Computed values

Crystal	Symmetry	System	Theory	Remark	Result
Al1 C2 Mo1 Ti2	P6$_{3}$mc	-	r²SCAN	-	density of states within about 0.4 eV of the Fermi level 0.338 states/eV per atom
Cu1 Pd2 Zn1	Fm-3m	(110) plane strained biaxially by -0.8%	HSE03	-	volume 14 Å³/atom
Pd1 Rh1 Ti4	P4/mmm	(001) plane strained biaxially by -3%	HSE	-	theoretical band gap 0.0 eV
ordered In$_{0.8}$Ga$_{0.2}$As$_{0.2}$Sb$_{0.8}$	Imm2	-	r²SCAN	-	lattice constant a 4.512 Å; lattice constant b 4.513 Å; lattice constant c 31.95 Å; density 5.568 g/cm³; mean distance to the nearest neighbour 2.740 Å
As2 Cu3 K3	R-3m	at the lattice parameters of K$_{3}$Cu$_{3}$P$_{2}$	B3LYP	-	theoretical smallest direct gap 2.539 eV
NbV2C	Cmcm	-	PET-MAD-S 1.6 (machine-learned potential)	-	volume 12 Å³/atom
Cu1 Pd2 Pt1	Cmmm	-	HSE	-	formation energy -0.2 eV/atom
Sn4Si3Ge3	Cm	-	r2SCANh	-	volume 26 Å³/atom
Ba2ZrTiN4	P4mm	-1.2% biaxial strain in the (001) plane	LDA	without LO-TO splitting	highest zone-center phonon 775 cm-1
ordered Pt$_{5}$Si$_{0.5}$Ge$_{0.5}$	P-1	-	r²SCAN	-	formation energy -0.2 eV/atom
thortveitite-type scandium digermanate	-	(100) plane strained biaxially by -1.5%	HSE	-	longest distance from Ge to its first shell of neighbours 1.748 Å; strain normal to the (100) plane 1.460 %
H6 Ir1 Na1 Pb1	F-43m	-	LC-ωPBE	without LO-TO splitting	highest zone-center phonon 2087 cm-1